compound & system & functional & remark & result \\
\hline
gas-phase dissociation i-C4H10 → iPr + CH3 & parent molecule: isobutane & ωB97M-V//ωB97X-D3(BJ) & not checked against measurements & BDE at 0 K 3.69 eV \\
S at the asymmetric 52.2° grain boundary (3 -4 0)/(2 -11 10) (Σ75) in bcc Mo & lowest arrangement found, 2.69 solute atoms per nm² & RPBE & not checked against measurements & segregation energy per solute, mean, from its most favourable site in bulk Mo (negative if bound) -2.63 eV \\
4H-carborundum & C-site S, 4H polytype, 0 charge state, C site with 4 Si neighbors at 1.88–1.90 Å & r²SCAN & - & mean QTAIM charge q(Si) of 3 atoms 2.2 Å from the centre of the defect 2.72 e; Bader charge of one Si atom 2.5 Å from the defect center 1.99 e; q$_{Bader}$(C) at 3.1 Å from the defect centre (mean of 3 atoms, lower-valued of 2 distinct sets there) -2.80 e; average Bader charge of 5 C atoms 3.1 Å from the defect center (higher-valued of 2 types at that distance) -2.73 e; mean QTAIM charge q(C) of 4 atoms 3.2 Å from the centre of the defect -2.73 e \\
amorphous Si$_2$N$_2$O functionalized with NH$_2$ at 1.7/nm², OH at 3.4/nm² and NH at 3.4/nm² & reaction O-H* + MoOCl4 → O-MoCl4(OH)*, 1.18 nm² supercell & optB88-vdW//r2SCAN+rVV10 & r2SCAN+rVV10 missed its lab check on barriers; a higher saddle may lie on the way; its edge-sharing tetrahedra may be unusually reactive; one patch of a glass that a learned potential made; the slab has a lower form & E$_{TS}$ − E$_{IS}$, with the adsorbed state as initial state (IS) 0.70 eV; apparent barrier (transition state vs. separated reactants) -0.50 eV \\
the reaction Ru(Cp)* + H* → Ru* + CpH* on Ru(10-11) & - & harmonic transition-state theory on optB88-vdW//rev-vdW-DF2 & the same calculation in rev-vdW-DF2 missed its lab check on barriers; the path may rise further; only an estimate, as no saddle converged & log10 of the forward reaction rate per site in s⁻¹ at unit coverages and 200 °C -13.3; log10 of the forward reaction rate per site in s⁻¹ at unit coverages and 300 °C -9.0; log10 of the forward reaction rate per site in s⁻¹ at unit coverages and 400 °C -5.9; log₁₀(k_−1/s⁻¹), reverse step, per site with θ = 1 for each reacting adsorbate, T = 300 °C -2.4 \\
conversion of the ring species cyclo[CH$_2$CH$_2$CH$_2$CH$_2$CHCH]* to cyclo[CH$_2$CH$_2$CH$_2$CHCHCH]* with release of H* onto W(110) & - & harmonic transition-state theory on optB88-vdW//rev-vdW-DF2 & the same calculation in rev-vdW-DF2 missed its lab check on barriers & 200 °C forward rate constant, log10(k/s⁻¹) 11.4; 300 °C forward rate constant, log10(k/s⁻¹) 11.6; 400 °C forward rate constant, log10(k/s⁻¹) 11.8; log₁₀(k_−1/s⁻¹), reverse step, per site with θ = 1 for each reacting adsorbate, T = 300 °C 6.9; log10 of the fraction of gas-phase collisions with the surface that lead to reaction at 300 °C 0.0 \\
inward diffusion of O at the Al/Sc-terminated Al3Sc(111) surface & 1.1 O atoms/nm², from its most stable site up to 2.15 Å deep to that 2.15 to 4.3 Å deep & r2SCAN+rVV10 on rescaled rev-vdW-DF2 geometries & not checked against measurements & overall activation energy (no ZPE) 0.43 eV \\
gas-phase ion-pair formation e⁻ + RhMeCl2 → RhCl2⁻ + CH3⁺ + e⁻ & - & CCSD(T)//ωB97X-D3(BJ) & not checked against measurements; a ground state's spin is unsure & thermochemical reaction threshold ΔE(0 K) 8.48 eV \\
hydroxyl-covered β-Ga$_2$O$_3$(010) slab with 5.8 terminal and 5.8 bridging OH per nm² of surface & surface O atom (bonded to H and Ga; accepting 2 H bonds from O; 0.6 Å below the surface's top heavy atom; one of 2 alike) & PBEsol ΔSCF on r2SCAN+rVV10 geometries & its lab check passed, but had no case like this & O 1s ionization potential (IP, relative to vacuum, aligned to one experimental line) 536.91 eV; oxygen 1s core-electron binding energy shift (ΔCEBE) from the same level in the substrate 1.14 eV \\
amorphous In2O3 & In atom (neighbours O at 2.12, 2.16, 2.17, 2.20 and 2.33 Å; H at 1.90 Å; nearest metal In at 3.21 Å; 1.9 Å from the defect) at an O vacancy holding two H (charge 0; as two H on metals; the missing O was bonded to 4 In; nearest metals In at 2.0 Å, In at 2.2 Å, In at 2.3 Å, In at 2.6 Å and In at 3.7 Å) & r²SCAN & such values missed their lab check, which had only other elements; a learned potential made the glass & ¹¹⁵In NQCC (C_Q) 141 MHz; asymmetry parameter of the nuclear quadrupole interaction 0.02 \\
cleavage of the Si–O bond by HCl in water for the Si(OSiH$_3$)$_2$F-OSiH$_3$ cluster model of SiO$_2$ & 3 further explicit waters, etchant at 1 mol/L, its parts already together, a second alternative to the lowest path found, associative path & PBE0-D3(BJ)/SMD//B3LYP-D4 & this method missed its lab check & Gibbs energy of activation at 25 °C taken as the largest increase from the reactants or any preceding minimum 100.8 kJ mol⁻¹ \\
amorphous InGaZnO4 of low density (5.24 g/cm³) & Zn atom (bonded to 4 O; 3.69 Å from the defect) at interstitial H (charge -1; as H on metal; nearest metals In at 1.8 Å, In at 2.9 Å, Zn at 3.3 Å, In at 3.4 Å and Zn at 3.5 Å) & r²SCAN & such values missed their lab check; a learned potential made the glass; usually not the lowest form at this charge & ⁶⁷Zn NMR quadrupolar coupling parameter C_Q 20.2 MHz; asymmetry parameter of the nuclear quadrupole interaction 0.52 \\